Simulation summary

rhombohedral TiBi2AlO6 in R3 / MACE-MPA-0 (machine-learned potential) / Voigt–Reuss–Hill shear modulus: 42.61 GPa / aggregate Young's modulus Y (VRH): 113.7 GPa / C11: 210.4 GPa / C12: 121.5 GPa / C13: 63.30 GPa / C33: 148.2 GPa
Ca2Ni3CuGaSi in P3m1 / MACE-MPA-0 (machine-learned potential) / Voigt–Reuss–Hill shear modulus: 37.05 GPa / aggregate Young's modulus Y (VRH): 94.05 GPa / C11: 168.6 GPa / C12: 66.62 GPa / C13: 23.44 GPa / C33: 91.58 GPa
Co5Pd in P-3m1 / MACE-MPA-0 (machine-learned potential) / Voigt–Reuss–Hill shear modulus: 94.19 GPa / aggregate Young's modulus Y (VRH): 241.9 GPa / C11: 336.7 GPa / C12: 132.2 GPa / C13: 95.26 GPa / C33: 361.0 GPa
monoclinic Ti2CdCl4 in C2/m, on the lattice of Ti2CdBr4 / PET-OMat-S (machine-learned potential) (remark: doubtful: it relaxed to a cell whose proportions differ from the given one's by over 8%) / Voigt–Reuss–Hill shear modulus: 5.12 GPa / aggregate Young's modulus Y (VRH): 10.64 GPa / Voigt-Reuss-Hill Poisson ratio ν_VRH: 0.039 / longitudinal wave velocity of the polycrystalline aggregate: 2.027 km/s / isotropic aggregate V_S: 1.404 km/s / θ_D from the mean sound velocity: 143.3 K
trigonal ordered Cs0.5K2.5As in P3m1 / GGA-PBEsol / Voigt–Reuss–Hill shear modulus: 5.70 GPa / aggregate Young's modulus Y (VRH): 15.00 GPa / C11: 22.28 GPa / C12: 12.91 GPa / C13: 5.99 GPa / C33: 27.65 GPa
tetragonal Sr6CSeCl6 in P4/mmm / GGA-PBEsol / Voigt–Reuss–Hill shear modulus: 21.28 GPa / aggregate Young's modulus Y (VRH): 53.62 GPa / C11: 91.78 GPa / C12: 10.93 GPa / C13: 12.08 GPa / C33: 82.04 GPa
hexagonal Ga5C3N in P6_3mc / PET-MAD-S 1.6+D3(BJ) (machine-learned potential) / Voigt–Reuss–Hill shear modulus: 100.8 GPa / aggregate Young's modulus Y (VRH): 248.7 GPa / C11: 324.7 GPa / C12: 118.8 GPa / C13: 65.30 GPa / C33: 270.8 GPa
TlVS2O8 in C2/m / PET-OMat-S (machine-learned potential) / Voigt–Reuss–Hill shear modulus: 17.57 GPa / aggregate Young's modulus Y (VRH): 45.05 GPa / Voigt-Reuss-Hill Poisson ratio ν_VRH: 0.282 / longitudinal wave velocity of the polycrystalline aggregate: 3.802 km/s / isotropic aggregate V_S: 2.095 km/s / θ_D from the mean sound velocity: 279.0 K
monoclinic CaCuSbTe3 in P2_1/m / MACE-MPA-0 (machine-learned potential) (remark: doubtful: it relaxed to a cell whose proportions differ from the given one's by over 8%) / Voigt–Reuss–Hill shear modulus: 12.66 GPa / aggregate Young's modulus Y (VRH): 32.95 GPa / Voigt-Reuss-Hill Poisson ratio ν_VRH: 0.301 / longitudinal wave velocity of the polycrystalline aggregate: 2.828 km/s / isotropic aggregate V_S: 1.510 km/s / θ_D from the mean sound velocity: 161.1 K
rhombohedral Zr2InN in R3m / PET-OMAD-S (machine-learned potential) / Voigt–Reuss–Hill shear modulus: 71.25 GPa / aggregate Young's modulus Y (VRH): 180.3 GPa / C11: 226.9 GPa / C12: 73.17 GPa / C13: 83.17 GPa / C33: 218.9 GPa
orthorhombic TiNb5NiPt in Pmm2 / SevenNet-0 (machine-learned potential) / Voigt–Reuss–Hill shear modulus: 38.47 GPa / aggregate Young's modulus Y (VRH): 107.8 GPa / Voigt-Reuss-Hill Poisson ratio ν_VRH: 0.402 / longitudinal wave velocity of the polycrystalline aggregate: 5.012 km/s / isotropic aggregate V_S: 2.031 km/s / θ_D from the mean sound velocity: 266.0 K
orthorhombic Mg5Sc3 in Cmmm / PET-OMAD-S (machine-learned potential) / Voigt–Reuss–Hill shear modulus: 19.83 GPa / aggregate Young's modulus Y (VRH): 51.67 GPa / Voigt-Reuss-Hill Poisson ratio ν_VRH: 0.303 / longitudinal wave velocity of the polycrystalline aggregate: 5.443 km/s / isotropic aggregate V_S: 2.896 km/s / θ_D from the mean sound velocity: 341.2 K
tetragonal MgLi2GeS4 in I-42m / r²SCAN / Voigt–Reuss–Hill shear modulus: 20.06 GPa / aggregate Young's modulus Y (VRH): 52.35 GPa / C11: 66.34 GPa / C12: 43.74 GPa / C13: 33.59 GPa
tetragonal Ca5Au4Cd in P4/mmm / SevenNet-0 (machine-learned potential) / Voigt–Reuss–Hill shear modulus: 15.36 GPa / aggregate Young's modulus Y (VRH): 41.14 GPa / C11: 63.17 GPa / C12: 34.50 GPa / C13: 33.47 GPa / C33: 55.61 GPa
InGa3P2Sb2 in Cc / PET-OMat-S (machine-learned potential) / Voigt–Reuss–Hill shear modulus: 30.05 GPa / aggregate Young's modulus Y (VRH): 75.59 GPa / highest Γ-point phonon frequency of the simulation cell: 311.4 cm-1 / energy per atom referenced to the Cmm2 atomic arrangement: 5.627 meV/atom / Voigt-Reuss-Hill Poisson ratio ν_VRH: 0.258 / Vickers hardness predicted by an empirical model: 4.538 GPa
tetragonal SnSi4CGe4 in I-4m2 / MACE-MPA-0 (machine-learned potential) / Voigt–Reuss–Hill shear modulus: 23.04 GPa / aggregate Young's modulus Y (VRH): 62.67 GPa / C11: 107.3 GPa / C12: 43.30 GPa / C13: 66.52 GPa / C33: 109.9 GPa